- amorphous SiO2 with 4.1 OH/nm², reaction O-H* + HfCp(NMe2)3 → O-Hf(C5H5)(NMe2)2* + HNMe2 (HfCp(NMe2)3 = (cyclopentadienyl)tris(dimethylamido)hafnium) at a full inhibitor layer of (dimethylamino)trimethylsilane (bound by SiMe3(NMe2) + H* → SiC3H9* + C2H7N; 2.8 per nm²), less one molecule per cell,, surface cell area 1.45 nm²: r2SCAN+rVV10 (remark: not checked against measurements; one patch of a glass that a learned potential made; the slab has a lower form) ΔE‡ relative to the separated reactants -0.58 eV, Ea from the adsorbed state 0.19 eV, inhibitor-induced shift in transition-state energy (inhibited minus uninhibited surface, each at its best site) 1.01 eV, reaction energy to the adsorbed products, relative to the separated reactants -1.06 eV, ΔEr for non-interacting reactants going to non-interacting products -1.02 eV